Formula, Case, Functional, Remark, e²qQ/h for ⁶⁹Ga [MHz], Quadrupole asymmetry parameter
α-GaN, "Mo interstitial, charge +3, spin 3/2, about Cs symmetry, nucleus: Ga with 4 N at 1.91 to 2.02 Å, 2.81 Å from the atom with the most spin", HSE, "the sign means little, as η is near 1", 27.1, 0.92